Calculated properties

- PbSO [P21212, No. 18]: r²SCAN (remark: doubtful: the cell and its end members may not have kept one structure) excess enthalpy over a mechanical mixture of Pbcn PbO2 and Pbcn PbS2 69.48 meV/atom
- Pb4S7O [P1]: rev-vdW-DF2 (remark: doubtful: it includes the strain energy of another functional's geometry) excess enthalpy over a mechanical mixture of Pbcn PbO2 and Pbcn PbS2 -6.345 meV/atom